DFT results

platinum gallium arsenide PtGa₂₆As₂₇ (space group F4̄3m)
functional: DFT (r2SCAN)
magnetic moment: 0.0 μB per atom